1. intermetallic CaMo4Au2 (P4mm, No. 99): r2SCAN (remark: the magnetic order is undecided) site magnetic moment (max.) 0.15 Bohr magnetons, magnetisation μ0M 0.03 T, modulus of the electron spin polarization P(EF) 16 %, energy gain of the FM state over the most stable alternative spin configuration 0.0 meV per magnetic atom
2. ordered Ba0.25Sr0.75AgBi(01-14) surface (P-3m1, No. 164): r²SCAN+rVV10 vacuum work function 3.5 eV
3. FeSc2TaS6 (Imma): r²SCAN+rVV10 crystallographic density Dx 4.23 g/cm3, ΔE vs. competing phases 73 meV/atom, cohesive energy of the solid 5.54 eV per atom, total density of states (TDOS) at EF 0.09 per eV per atom
4. thallium mercury cadmium telluride (Tl2Hg3Cd5Te9) (Cm, No. 8): r²SCAN+rVV10 enthalpy of formation -0.4 eV per atom
5. La4Y2O9 (C2/m), (110) surface: r2SCAN E_surf 1.0 J m⁻²
6. zinc nickel oxide (Zn3NiO4) (Cm, No. 8): r²SCAN+U enthalpy of formation -1.5 eV per atom
7. technetium oxide (TcO3) (Pnma, No. 62): HSE06 calculated direct band gap 1.85 eV, calculated Eg (with SOC) 1.76 eV, crystallographic density Dx 4.20 g/cm3, ΔE vs. competing phases 113 meV/atom
8. Be2Al2O5 (C2/c): r2SCAN crystallographic density Dx 3.52 g/cm3, ΔE vs. competing phases 109 meV/atom, cohesive energy of the solid 6.28 eV per atom
9. magnesium vanadium oxide (Mg11V5O16) (Pm, No. 6): r²SCAN+U calculated bandgap 2.3 eV
10. intermetallic TiW2Co (Fm-3m, No. 225): PBEsol shear modulus G 79 GPa, modulus of elasticity 215 GPa
11. intermetallic Fe7Ni2Al (P4/mmm, No. 123): r2SCAN crystallographic density Dx 7.62 g/cm3, ΔE vs. competing phases 23 meV/atom, cohesive energy of the solid 4.71 eV per atom, total density of states (TDOS) at EF 0.62 per eV per atom
12. intermetallic Ca3Sc (P4/mmm, No. 123): r2SCAN enthalpy of formation 0.2 eV per atom
13. molybdenum rhenium carbide (MoReC) (P63mc, No. 186): r2SCAN B0 355 GPa
14. CrMoN2 (R3m): HSE06 calculated bandgap 0.0 eV
15. lead iron oxide (PbFe2O4) (Ama2, No. 40): HSE06 calculated direct band gap 4.17 eV, crystallographic density Dx 5.77 g/cm3, ΔE vs. competing phases 4 meV/atom
16. intermetallic Fe3Pd2Pt (Cmmm, No. 65): r2SCAN crystallographic density Dx 11.57 g/cm3, ΔE vs. competing phases 9 meV/atom, cohesive energy of the solid 4.84 eV per atom, total density of states (TDOS) at EF 0.60 per eV per atom